First-principles data

formula; space group; case; theory; remark; result; expt.
TaNb2SnC2; P63/mmc; (0001) face; the study of adsorption in HSE06 (starting from r²SCAN's structures); -; energy of hydrogen adsorption with the Heyd–Scuseria–Ernzerhof (HSE06) functional -1.36 eV; -
CeOsSi; P4/nmm; -; r2SCAN; -; B0 84 GPa; -
GeS2; P-3c1; -; vdW-DF-cx; -; "ρ 3.66 g/cm^3; energy relative to competing phases 73 meV per atom"; GeS2 (orthorhombic, Fdd2): density = 3.01 g/cm³
thortveitite-type In2Si2O7; -; hydrogen in an interstitial position; derived from HSE06, and from the study of a defect (r²SCAN, against HSE06's band edges, with one trapped carrier's self-interaction removed), and from the study of a defect (r²SCAN, against HSE06's band edges); -; ΔEf(H⁺) for EF at the donor level of hydrogen 2.21 eV; -
LuIn3O6; I212121; -; r2SCAN; -; "ρ 7.65 g/cm^3; energy relative to competing phases 18 meV per atom; cohesion energy 5.16 eV per atom"; -
Fe3Ge4As3; Im-3m; -; r2SCAN; -; E_form 0.09 eV per atom; -
K6FeSb5S12; C2; -; r²SCAN+rVV10; -; "ρ 3.11 g/cm^3; energy relative to competing phases 42 meV per atom; cohesion energy 3.41 eV per atom"; -
SrCa2Al2N4; C2; -; r2SCAN; -; "ρ 3.69 g/cm^3; energy relative to competing phases 17 meV per atom; cohesion energy 4.87 eV per atom"; -
Sr2Ru3O8; C2/m; (31-1) surface; r2SCAN; -; surface energy 0.93 J/m2; -
Hg10TiGe4Te20; I-4; -; r²SCAN+rVV10; -; net magnetic moment μ 0.00 μB/atom; -
TaSbO5; Cc; (010) face; r2SCAN; -; surface energy 1.35 J/m2; -
Na2CuP; Pnma; -; r2SCAN; -; net magnetic moment μ 0.00 μB/atom; -
bixbyite-type Al2O3; -; -; PBEsol; -; calculated energy band gap 5.31 eV; Al2O3 (sapphire, R-3c): band gap = 9.0 eV (300 K)
LiW4Si9P15; Cmc21; NSP calculation; r²SCAN+rVV10; -; E_form -0.28 eV per atom; -
Be2GaSi2N5; P21; hydrogen in an interstitial position; r2SCAN; -; "binding energy of an extra hydrogen atom to the host lattice -3.33 eV; relaxation volume of one H interstitial 2.5 Å^3; change in total magnetization of the cell upon insertion of one H atom 1 Bohr magnetons"; -
La2Cu2Ge3; Cmcm; -; r2SCAN; -; "elastic shear modulus 28 GPa; E 75 GPa"; -
Pd2AuGa; P4/mbm; -; r2SCAN; -; "ρ 12.89 g/cm^3; energy relative to competing phases 30 meV per atom; cohesion energy 4.07 eV per atom; density of states at the Fermi level 0.15 per eV per atom"; -
Fe7Co2; P-3m1; (11-20) face; r2SCAN; -; surface energy 2.60 J/m2; -
Ag2Co2Te5Se; Pmmn; -; r2SCAN; -; E_form -0.08 eV per atom; -
BaNb3O6; P6322; -; r2SCAN; -; B0 127 GPa; -
BaNdAlO4; P212121; -; r2SCAN; -; "ρ 6.12 g/cm^3; energy relative to competing phases -4 meV per atom"; -
CsGaAl2As2Te2; I-4m2; -; HSE06+D3; -; "calculated Eg^dir 1.91 eV; calculated band gap in the presence of spin-orbit coupling 1.72 eV; ρ 4.91 g/cm^3; energy relative to competing phases 36 meV per atom"; -
NaBaBiWO6; P21/m; -; r2SCAN; -; net magnetic moment μ 0.00 μB/atom; -
InAl3P4; P-43m; -; r2SCAN; -; V/N 21.7 Å3/atom; -
Hf4N5H2; P-3m1; -; PBEsol; -; E_form -1.46 eV per atom; -
orthorhombic antiperovskite Ba3SiO; -; (120) face; r²SCAN+rVV10; perhaps lowered by a distortion; surface energy 0.67 J/m2; -
Cs2Ga2O(BO3)2; P21/c; -; r2SCAN; -; B0 35 GPa; -
Cs4Ni2Te5S; C2; -; HSE06; -; "calculated Eg^dir 1.57 eV; calculated band gap in the presence of spin-orbit coupling 1.18 eV"; -
Ca2Sb2O5; P21/m; -; r2SCAN; -; E_form -2.23 eV per atom; -
Ba4Mo14N21; P-6; -; r2SCAN; -; "elastic shear modulus 78 GPa; E 210 GPa"; -
AlSi2S; P-3m1; -; r2SCAN; -; "elastic shear modulus 25 GPa; E 61 GPa"; -
Al2Te2Se; Cc; Zn on Al's site; the study of a defect (r²SCAN+rVV10, against HSE06's band edges, with one trapped carrier's self-interaction removed); -; E_form (mid-gap Fermi level, growth conditions favoring the defect) 0.34 eV; -